First-principles data

SevenNet-l3i5 (machine-learned potential) predicts that the Fe_Al defect (site 3 of 3) in monoclinic In₃Al₃P₅Sb in Pm (1 in 6) has a substitution energy of 1.82 eV.

GGA-PBEsol predicts that orthorhombic K₂PdS₂ in Pbam has a bulk modulus B of 35 GPa.

OFR2 predicts that the neutral v_Lu defect (5-fold site) in monoclinic Lu₄B₃C₄ in P2/m (44-atom cell) has an average DOS within approximately ±0.4 eV of the Fermi level of 0.234 states/eV per atom.

HSE predicts that the neutral v_Cs defect in tetragonal Cs₂NiCl₅ in I4mm (32-atom cell) (remark: doubtful: the run may have ended in a false, metastable or unconverged electronic or spin state) has a theoretical widest DOS gap near the Fermi level EF of 1.500 eV, a theoretical ε(lowest unoccupied) − ε(highest occupied) of 0.000 eV and a largest single-site spin moment (m_max) of 0.977 μB.

r²SCAN gives Pb5SnSe4S2 in P2/m a ΔEf of -0.62 eV/atom.

GGA-PBEsol predicts that the neutral Mn_Mo defect in cubic MoMn₂Al in Fm3̄m (32-atom cell, from the pure elements) has an E_form of 0.48 eV.

r2SCAN+rVV10 gives the (101) surface plane of tetragonal CoNi₂Ga₃ in P4/mmm (10.7 Å film) an average DOS within approximately ±0.2 eV of the Fermi level of 0.515 states/eV per atom.

PET-OMAD-S+D3(BJ) (machine-learned potential) predicts that InGaTe5 in Cmc21 has a VRH shear modulus G of 16.81 GPa, a VRH-averaged elastic modulus E of 42.73 GPa, a highest phonon frequency at q = 0 for the cell used in the calculation of 229.5 cm-1, a ΔE_mix vs. Cmc21 Ga₂Te₅ and Cmc21 In₂Te₅ of 3.238 meV atom⁻¹ and a Poisson's ratio νH in the Hill approximation of 0.271.

PET-MAD-S 1.6 (machine-learned potential) predicts that Cu2InAlS4 in I-42m has a C44 of 38.91 GPa, a Poisson's ratio νH in the Hill approximation of 0.337, a vL (polycrystal) of 5.210 km/s, a shear sound speed (polycrystalline) of 2.584 km/s and a Debye temperature ΘD from the average sound velocity of 319.8 K.

r²SCAN gives orthorhombic Sr₆Zn₅Al in Cmmm a ΔEf of -0.16 eV/atom.

r2SCAN+SOC predicts that the Ge_Si defect (3-fold site) in trigonal Yb₃Si₅ in P31m (1 in 15) (remark: doubtful) has an average DOS within approximately ±0.4 eV of the Fermi level of 3.537 states/eV per atom.

LDA gives CaRhNiSi2 in I-4m2 (remark: doubtful: it includes the strain energy of another functional's geometry) a ΔEf of -0.84 eV/atom.

rev-vdW-DF2 gives a neutral Ga vacancy (site 1 of 2) in In2Ga2SSe3 in P3m1 (32-atom cell) (remark: doubtful: the moment doesn't fit the electron count, so bands are partly filled on this k-mesh) a net μ_spin per cell of 0.778 μB and a largest single-site spin moment (m_max) of 0.064 μB.

HSE gives a 2D sheet of ScInS₃ a valence band maximum below the vacuum level of 7.10 eV.

HSE predicts that a neutral Cl vacancy (site 1 of 5) in La2Cl5At in Pm (32-atom cell) has a theoretical widest DOS gap near the Fermi level EF of 2.900 eV, a theoretical ε(lowest unoccupied) − ε(highest occupied) of 1.065 eV, a net μ_spin per cell of 1 μB and a largest single-site spin moment (m_max) of 0.152 μB.

r²SCAN gives the (11-20) surface of Ti3NbC2N2 in R3m (7.6 Å film) an average DOS within approximately ±0.2 eV of the Fermi level of 0.402 states/eV per atom.